Calculated properties

Task: estimate the LDA result for Pb2 S1 Se2 Zn1 (Cm) (remark: doubtful).
Answer: reciprocal of the direction-averaged inverse hole effective mass 0.382 m0

Q: What does optB86b-vdW give for Al2 La1 O6 Y1 (I-42m) (uniaxially strained by -3% along [001]) (remark: doubtful)?
A: The reciprocal of the direction-averaged inverse hole effective mass is 2.132 m0.

Q: What does PBE+D4 give for ordered Al0.125Ga0.875P0.125As0.875 (Cm)?
A: The reciprocal of the direction-averaged inverse hole effective mass is 0.119 m0.

Task: estimate the PW91 result for Cd4 Mg1 S6 Zn1 (P3m1).
Answer: reciprocal of the direction-averaged inverse hole effective mass 0.463 m0

Task: estimate the revPBE result for As1 Ga6 P5 (P-4m2) (uniaxially strained by -0.5% along [100]).
Answer: reciprocal of the direction-averaged inverse hole effective mass 0.207 m0

Task: estimate the LDA result for C1 O4 Si1 (C222_1) (under an applied pressure of 15 GPa).
Answer: reciprocal of the direction-averaged inverse hole effective mass 1.643 m0

Q: What does GGA-PBEsol give for Cd1 Hg1 Mg1 Te3 (P3m1)?
A: The reciprocal of the direction-averaged inverse hole effective mass is 0.088 m0, the VRH shear modulus G is 13.14 GPa, the E_VRH is 35.50 GPa, the single-crystal elastic constant C11 is 62.17 GPa and the single-crystal elastic constant C12 is 31.73 GPa.

Task: estimate the PW91 result for Ag1 Cl6 Cs2 Ga1 (P-3m1) (uniaxially strained by +2.4% along [0001]) (remark: doubtful).
Answer: reciprocal of the direction-averaged inverse hole effective mass 4.439 m0

Task: estimate the GGA-PBEsol result for bismuth thiophosphate (Cmcm).
Answer: reciprocal of the direction-averaged inverse hole effective mass 0.980 m0

Q: What does revPBE give for La1 O6 Sr1 Tl1 W1 (F-43m)?
A: The reciprocal of the direction-averaged inverse hole effective mass is 0.998 m0.

Task: estimate the revPBE+D3(BJ) result for Cs5SrCaP3 (I-4m2) (remark: doubtful: the gap is so narrow that the bands may be inverted).
Answer: reciprocal of the direction-averaged inverse hole effective mass 0.663 m0

Task: estimate the GGA-PBE result for Cd2ZnSeTe2 (P3m1).
Answer: reciprocal of the direction-averaged inverse hole effective mass 0.150 m0, VRH shear modulus G 16.46 GPa, E_VRH 43.56 GPa, single-crystal elastic constant C11 66.22 GPa and single-crystal elastic constant C12 28.96 GPa

Q: What does GGA-PBEsol give for ordered In0.2Ga0.2Al0.6P (Imm2)?
A: The reciprocal of the direction-averaged inverse hole effective mass is 0.305 m0.

Task: estimate the PBE+D3(BJ) result for H1 Na1 O4 Si1 Zn1 (P2_12_12_1) (+0.75% equibiaxial strain in (100)) (remark: doubtful).
Answer: reciprocal of the direction-averaged inverse hole effective mass 2.123 m0

Task: estimate the r²SCAN result for thallium(I) carbonate (P6_3/mcm).
Answer: reciprocal of the direction-averaged inverse hole effective mass 0.404 m0

Task: estimate the GGA-PBE result for vacancy-ordered double perovskite Cs2SnCl6 (Fm-3m) (on the lattice of Tl2SnCl6) (remark: doubtful).
Answer: reciprocal of the direction-averaged inverse hole effective mass 1.614 m0